DFT results

At the r2SCAN on HSE06 geometries level, the complex formed by a vacant Ga site and a Ge substitutional on Ga (Vac_Ga–Ge_Ga) in alpha-gallium nitride (charge 0, spin 1, about C1 symmetry, nucleus: Ga with 4 N at 1.92 to 1.95 Å, 1.93 Å from the atom with the most spin) (remark: the isotropic part lacks core polarization; in a test radical the isotropic part was over 25% off the all-electron value) shows a Fermi contact term for ⁶⁹Ga of -49.2 MHz and a b(⁶⁹Ga) (axial hf term, A∥ = a + 2b) of 1.51 MHz.
According to PBEsol on HSE06 geometries, the complex formed by interstitial O and interstitial O (O_i–O_i) in β-gallium(III) oxide (charge +1, spin 1/2, about C1 symmetry, nucleus: Ga with 6 O at 1.92 to 2.08 Å, 2.94 Å from the atom with the most spin) (remark: this charge is never the stable one; the isotropic part lacks core polarization) has a Fermi contact term for ⁶⁹Ga of -20.9 MHz and a b(⁶⁹Ga) (axial hf term, A∥ = a + 2b) of 0.02 MHz.
At the PBEsol on HSE06 geometries level, interstitial F next to interstitial F in InGaZnO4 (space group P2/m) (Ga and Zn ordered in rows, charge -1, spin 1/2, about Cs symmetry, nucleus: Ga with 1 F at 1.89 Å and 5 O at 1.91 to 2.11 Å, 1.91 Å from the atom with the most spin, mean of 2 alike) (remark: this charge is never the stable one; the isotropic part lacks core polarization) shows a Fermi contact term for ⁶⁹Ga of -66.9 MHz and a b(⁶⁹Ga) (axial hf term, A∥ = a + 2b) of -0.32 MHz.